DFT results

Crystal  Symmetry  Method  Calculated band gap Eg [eV]
Bi3SbTe6  Cm  PBE0@PBE  1.20